Ge3Sb2SeTe5 (space group Cm), neutral Cu interstitial, 33-atom cell, from the pure elements by r²SCAN (remark: doubtful: it includes the strain energy of another functional's geometry) => formation energy 1.2 eV
Nb6WC2N5 (space group P1), neutral Nb vacancy (site 1 of 6), 28-atom cell, from the pure elements by BEEF-vdW (remark: doubtful: it includes the strain energy of another functional's geometry) => formation energy 3.6 eV
nickel germanide (Ni8Ge) (space group #139), neutral Ni monovacancy (next to 1 Ge and 11 Ni), supercell size: 27 atoms, chemical potential limit: Ge-rich by PET-OMat-S (machine-learned potential) => formation energy 1.4 eV
Ag5InF8 (space group I-4), neutral F interstitial, 28-atom cell, from the pure elements by r2SCAN+D3(BJ)-ATM (remark: doubtful: it includes the strain energy of another functional's geometry) => formation energy -0.7 eV
barium iridium oxide (Ba2IrO6) (space group #225), neutral Ba interstitial, 72-atom cell, μi = μi(pure element) by BEEF-vdW (remark: doubtful: it includes the strain energy of another functional's geometry) => formation energy -3.9 eV
PdAuAg6 intermetallic (space group #187), neutral Au on the Ag site (site 1 of 2), 24-atom cell, μi = μi(pure element) by r²SCAN => formation energy -0.1 eV
YSnSe2O (space group #129), neutral Se on the Sn site, 30-atom cell, μi = μi(pure element) by r2SCAN+D3(BJ) => formation energy 1.6 eV
Nb3ReSe8, neutral Se vacancy (site 3 of 4) in a sheet, 36-atom cell, from the pure elements by HSE06 (remark: doubtful: it includes the strain energy of another functional's geometry) => formation energy 2.7 eV
Y4AsTe3 (space group #65), neutral interstitial N, 32-atom cell, μi = μi(pure element) by PBEsol => formation energy -1.0 eV
Cd3HgSe4 (space group Pm), neutral Se vacancy (site 3 of 4), 32-atom cell, from the pure elements by HSE06 (remark: doubtful: it includes the strain energy of another functional's geometry) => formation energy 2.1 eV
Sc3MnAl3Si2 (space group P31m), neutral Sc vacancy, 27-atom cell, from the pure elements by HSE06 (remark: not the ground state; doubtful: it includes the strain energy of another functional's geometry) => formation energy 2.7 eV
CoGa2Al6 intermetallic (space group #157), neutral Ga monovacancy, 54-atom cell, μi = μi(pure element) by r²SCAN (remark: doubtful) => formation energy 1.6 eV
Hf2SnGeO8 (space group C2/m), neutral Hf vacancy, 36-atom cell, from the pure elements by PBEsol => formation energy 16.8 eV
Ta4Mo3Ir intermetallic (space group #47), neutral Ta monovacancy (next to 8 Mo), 32-atom cell, μi = μi(pure element) by r²SCAN => formation energy 5.3 eV
NaBaIrH6 (space group F-43m), neutral Na-on-Ir antisite, 72-atom cell, from the pure elements by LDA (remark: doubtful: it includes the strain energy of another functional's geometry) => formation energy 7.7 eV
RuCuAl3 intermetallic (space group #107), neutral Ru on the Cu site, 25-atom cell, μi = μi(pure element) by r²SCAN => formation energy -1.8 eV